Computed values

According to PET-OMAD-S+D3(BJ) (machine-learned potential), orthorhombic Ga5P3As2 [Imm2] has an isotropic shear modulus μ (Hill approximation) of 42.63 GPa, an isotropic Young's modulus in the Voigt–Reuss–Hill (VRH) scheme of 108.2 GPa, a νH of 0.269, a Vickers hardness (empirical model) of 6.437 GPa, an isotropic aggregate VP of 5.304 km/s and a transverse elastic wave velocity in the polycrystal of 2.981 km/s. According to SevenNet-l3i5 (machine-learned potential), rutile CoF2 has an isotropic shear modulus μ (Hill approximation) of 25.60 GPa, an isotropic Young's modulus in the Voigt–Reuss–Hill (VRH) scheme of 70.41 GPa, a νH of 0.375, an isotropic aggregate VP of 5.382 km/s, a transverse elastic wave velocity in the polycrystal of 2.408 km/s and a Debye temperature ΘD from the average sound velocity of 351.8 K. Experiment gives it a shear modulus of 39.22 GPa (rutile, 298 K, Hill average from single-crystal elastic constants, resonance), a Poisson's ratio of 0.347 (rutile, 298 K, Hill average from single-crystal elastic constants, ultrasonic pulse), a longitudinal speed of sound of 5.44 km/s (rutile, polycrystal), a transverse speed of sound of 2.922 km/s (rutile, 298 K, isotropic Hill average from single-crystal elastic constants, resonance) and a Debye temperature of 422.5 K (rutile, 298 K, from elastic constants, from Hill average sound velocities at room temperature, ultrasonic pulse). At the GGA-PBEsol level, lonsdaleite (C) [P6_3/mmc] shows an isotropic shear modulus μ (Hill approximation) of 535.8 GPa, an isotropic Young's modulus in the Voigt–Reuss–Hill (VRH) scheme of 1154 GPa, a c11 of 1224 GPa, a c12 of 109.0 GPa and a c13 of 19.38 GPa. Experimentally, C (diamond, Fd-3m) has a shear modulus of 535 GPa and a Young's modulus of 1000 GPa (type IIa). According to DFT-LDA, rhombohedral BN has an isotropic shear modulus μ (Hill approximation) of 102.7 GPa, an isotropic Young's modulus in the Voigt–Reuss–Hill (VRH) scheme of 251.4 GPa, a c11 of 944.4 GPa, a c12 of 232.3 GPa and a c13 of -3.03 GPa. In the lab, BN (cubic, F-43m) shows a shear modulus of 409 GPa (isotropic average). In the lab, BN (hexagonal, P63/mmc) shows a Young's modulus of 84 GPa (ceramic). At the PET-OMat-S (machine-learned potential) level, cubic AlNi2Ga [Fm-3m] shows an isotropic shear modulus μ (Hill approximation) of 56.71 GPa, an isotropic Young's modulus in the Voigt–Reuss–Hill (VRH) scheme of 151.7 GPa, a c11 of 186.0 GPa, a c12 of 140.9 GPa, a c44 of 103.2 GPa and a νH of 0.338. At the PET-MAD-S 1.6 (machine-learned potential) level, tetragonal B2Te5 [I4/m] shows an isotropic shear modulus μ (Hill approximation) of 21.80 GPa, an isotropic Young's modulus in the Voigt–Reuss–Hill (VRH) scheme of 51.31 GPa, a c11 of 53.64 GPa, a c12 of -3.90 GPa, a c13 of 14.94 GPa and a c33 of 102.3 GPa. According to MACE-MPA-0 (machine-learned potential), trigonal LaMn2SbBi [P3m1] has an isotropic shear modulus μ (Hill approximation) of 11.61 GPa, an isotropic Young's modulus in the Voigt–Reuss–Hill (VRH) scheme of 32.18 GPa, a c11 of 75.01 GPa, a c12 of 22.06 GPa, a c13 of 38.26 GPa and a c33 of 80.34 GPa. According to ADP (force field), hcp Ni has an isotropic shear modulus μ (Hill approximation) of 69.76 GPa, an isotropic Young's modulus in the Voigt–Reuss–Hill (VRH) scheme of 182.5 GPa, a total energy with respect to the face-centered cubic phase of 22.13 meV per atom, a νH of 0.308, an isotropic aggregate VP of 5.314 km/s and a transverse elastic wave velocity in the polycrystal of 2.799 km/s. Experimentally, Ni (Fm-3m) has a shear modulus of 77 GPa (annealed), a Young's modulus of 210 GPa (approximate), a Poisson's ratio of 0.309 (polycrystal, drawn rod, static lateral contraction), a longitudinal speed of sound of 5850 m/s and a transverse speed of sound of 3000 m/s (298 K). According to MACE-MPA-0+D3(BJ) (machine-learned potential), cubic TiSiO4 [F-43m] has an isotropic shear modulus μ (Hill approximation) of 25.99 GPa, an isotropic Young's modulus in the Voigt–Reuss–Hill (VRH) scheme of 72.11 GPa, a c11 of 127.8 GPa, a c12 of 95.69 GPa, a c44 of 35.93 GPa and a νH of 0.387. According to GGA-PBEsol, trigonal B2NP [P3m1] has an isotropic shear modulus μ (Hill approximation) of 191.7 GPa, an isotropic Young's modulus in the Voigt–Reuss–Hill (VRH) scheme of 445.0 GPa, a c11 of 460.1 GPa, a c12 of 83.75 GPa, a c13 of 59.72 GPa and a c33 of 658.0 GPa. At the GGA-PBE level, trigonal GaInAs2 [P3m1] shows an isotropic shear modulus μ (Hill approximation) of 29.26 GPa, an isotropic Young's modulus in the Voigt–Reuss–Hill (VRH) scheme of 74.00 GPa, a c11 of 93.14 GPa, a c12 of 35.45 GPa, a c13 of 25.64 GPa and a c33 of 112.5 GPa. At the r2SCAN meta-GGA level, alpha-PbCsI3 shows an isotropic shear modulus μ (Hill approximation) of 7.89 GPa, an isotropic Young's modulus in the Voigt–Reuss–Hill (VRH) scheme of 20.47 GPa, a c11 of 40.72 GPa, a c12 of 4.90 GPa and a c44 of 4.22 GPa.